First-principles data

crystal & space group & theory & formation energy [eV per atom] & lab value \\
\hline
monoclinic Pt$_6$Ni$_2$Mn & C2/m & r²SCAN & -0.25 & - \\
tetragonal ZnFeSrP & P4/nmm & r2SCAN+rVV10 & -0.53 & - \\
C14H14Au2Cl2FeO2 & P-1 & r2SCAN+rVV10 & -0.10 & - \\
orthorhombic PtNb$_4$C$_2$ & Cmcm & r²SCAN & -0.64 & - \\
monoclinic PuUK$_2$S$_4$ & P2/m & r2SCAN+rVV10 & -1.88 & - \\
monoclinic Pu$_2$Rb$_5$F$_{12}$ & C2/m & r2SCAN+U & -3.48 & - \\
K3ErOs2O9 & P-3m1 & r²SCAN & -1.94 & - \\
orthorhombic AlPtFe & Cmcm & r²SCAN & -0.66 & - \\
orthorhombic Ga$_2$Cu$_2$Sc & Immm & r²SCAN & -0.38 & - \\
hexagonal Al$_3$Mg & P6$_3$/mmc & r²SCAN & 0.03 & - \\
C3H9Li2NO7S & P-1 & r2SCAN+rVV10 & -1.07 & - \\
tetragonal V$_2$TiSi$_2$ & P4/mbm & r²SCAN & -0.65 & - \\
cubic TcPuBa$_2$O$_6$ & Fm$\bar{3}$m & r²SCAN & -2.87 & - \\
BaMnRhAs2 & I-4m2 & r²SCAN & -0.89 & - \\
YMn2B2 & C2/c & r²SCAN & -0.33 & - \\
BaCuBi & P63/mmc & r2SCAN+rVV10 & -0.68 & - \\
monoclinic C$_{14}$H$_{13}$PS & P2$_1$ & r2SCAN+rVV10 & -0.04 & - \\
hexagonal SnErLi & P6$_3$mc & r²SCAN & -0.73 & - \\
MnPt3Sb8 & R-3 & r²SCAN & -0.41 & - \\
Ba3DyInS6 & R-3c & r2SCAN+rVV10 & -2.15 & - \\
triclinic TaPo$_2$Cl$_6$ & P$\bar{1}$ & r2SCAN+rVV10 & -1.24 & - \\
orthorhombic Pd$_4$MoNb & Pmmm & r²SCAN & -0.26 & - \\
monoclinic ZrNa$_2$GeO$_5$ & P2$_1$/c & r²SCAN & -2.54 & - \\
orthorhombic Na$_3$PO$_4$ & Pmn2$_1$ & r²SCAN & -2.36 & Na3PO4 (tetragonal, P-421c): formation enthalpy = -1917 kJ/mol (298 K) \\